c-HfO2 by MACE-MPA-0+D3(BJ) (machine-learned potential) => ΔE relative to P21/c 55.07 meV atom⁻¹